{"formula": "Nb2SnC", "sg": "C2/m", "xc": "DFT (r2SCAN)", "principal component of the electric field gradient at the niobium site [×10²¹ V/m²]": 1.33, "asymmetry parameter η of the Nb EFG tensor": 0.15, "unsigned quadrupole coupling constant (QCC) of Nb [MHz]": 10.3, "highest zero-field quadrupole resonance frequency of the Nb nuclei [MHz]": 1.71, "principal component of the electric field gradient at the tin site [×10²¹ V/m²]": -29.1, "asymmetry parameter η of the Sn EFG tensor": 0.45}
{"formula": "Ba3Rh2Zn4", "sg": "#12", "xc": "DFT (r2SCAN)", "principal component of the electric field gradient at the rhodium site [×10²¹ V/m²]": 4.68, "asymmetry parameter η of the Rh EFG tensor": 0.04}
{"formula": "YZrB4", "sg": "#71", "xc": "DFT (r2SCAN)", "principal component of the electric field gradient at the yttrium site [×10²¹ V/m²]": -2.18, "asymmetry parameter η of the Y EFG tensor": 0.39, "principal component of the electric field gradient at the zirconium site [×10²¹ V/m²]": 3.74, "asymmetry parameter η of the Zr EFG tensor": 0.88, "unsigned quadrupole coupling constant (QCC) of Zr [MHz]": 15.9, "highest zero-field quadrupole resonance frequency of the Zr nuclei [MHz]": 4.29}
{"formula": "Sr3AuSn3Bi2", "sg": "#189", "xc": "r2SCAN+rVV10", "principal component of the electric field gradient at the bismuth site [×10²¹ V/m²]": -70.2, "asymmetry parameter η of the Bi EFG tensor": 0.00, "unsigned quadrupole coupling constant (QCC) of Bi [MHz]": 716, "highest zero-field quadrupole resonance frequency of the Bi nuclei [MHz]": 119}
{"formula": "La2ScSbO7", "sg": "Imma", "xc": "DFT (r2SCAN)", "principal component of the electric field gradient at the scandium site [×10²¹ V/m²]": 3.21, "asymmetry parameter η of the Sc EFG tensor": 0.95, "unsigned quadrupole coupling constant (QCC) of Sc [MHz]": 17.1, "highest zero-field quadrupole resonance frequency of the Sc nuclei [MHz]": 3.30, "principal component of the electric field gradient at the antimony site [×10²¹ V/m²]": 12.1, "asymmetry parameter η of the Sb EFG tensor": 0.26}
{"formula": "KPbCuBr5", "sg": "#15", "xc": "r2SCAN+U+rVV10", "principal component of the electric field gradient at the copper site [×10²¹ V/m²]": -13.2, "asymmetry parameter η of the Cu EFG tensor": 0.04, "unsigned quadrupole coupling constant (QCC) of Cu [MHz]": 70.1, "highest zero-field quadrupole resonance frequency of the Cu nuclei [MHz]": 35.0}
{"formula": "IrCu3Zn", "sg": "#11", "xc": "DFT (r2SCAN)", "principal component of the electric field gradient at the zinc site [×10²¹ V/m²]": -6.15, "asymmetry parameter η of the Zn EFG tensor": 0.26, "unsigned quadrupole coupling constant (QCC) of Zn [MHz]": 18.2, "highest zero-field quadrupole resonance frequency of the Zn nuclei [MHz]": 5.37}
{"formula": "SrCa2MgAg4", "sg": "#166", "xc": "DFT (r2SCAN)", "principal component of the electric field gradient at the strontium site [×10²¹ V/m²]": -1.16, "asymmetry parameter η of the Sr EFG tensor": 0.00, "unsigned quadrupole coupling constant (QCC) of Sr [MHz]": 8.55, "highest zero-field quadrupole resonance frequency of the Sr nuclei [MHz]": 1.42, "principal component of the electric field gradient at the calcium site [×10²¹ V/m²]": 2.15, "asymmetry parameter η of the Ca EFG tensor": 0.00}